DFT results

[r²SCAN+rVV10 shifted to the HSE06 gap] C4H10Hg2O6P2 (P21/c): n(589 nm) at 36° from c = 1.75, n(589 nm) at 42° from the a axis = 1.81, n (E ∥ b, λ = 589 nm) = 1.92
[DFT (r2SCAN)] MgZrRuRh (P4mm): mean atomic volume = 16.2 Å^3/atom
[DFT (r2SCAN)] La2PdGa (Amm2): computed energy band gap = 0.00 eV
[DFT (r2SCAN)] CaAsP (Pm): bulk modulus K = 55 GPa
[DFT (r2SCAN)] TaV3Ru4 (R-3m): mean atomic volume = 14.1 Å^3/atom
[DFT (r2SCAN)] La6AgAu (I4/mmm): density of electronic states at ε_F = 0.92 per eV per atom
[DFT (r2SCAN)] Mn3Pt4Ga (I4/mmm): formation enthalpy = -0.73 eV atom⁻¹
[DFT (r2SCAN)] La2Ru2Ga (Cmce): mean atomic volume = 22.0 Å^3/atom